First-principles data

the reaction Al(Me-amd)Cl2* → AlCl2* + Me-amd* on Al/Ru-terminated RuAl(110), Me-amd: N,N'-dimethylacetamidinate | optB88-vdW//rev-vdW-DF2 (remark: the same calculation in rev-vdW-DF2 missed its lab check; the top lies below the separated reactants or products) | activation barrier relative to the adsorbed reactant: 0.09 eV | transition-state energy relative to the gas-phase reactant: -2.06 eV
dissociation of adsorbed BH2Cl into adsorbed BH2 and Cl on Rh(100) | RPBE//rev-vdW-DF2 | activation barrier relative to the adsorbed reactant: 0.03 eV | transition-state energy relative to the gas-phase reactant: -1.26 eV